## Cu$_3$Zn$_2$O$_5$ (space group C2)
DFT (r2SCAN) results
FM stabilisation energy against the most favourable competing order: -51 meV per magnetic atom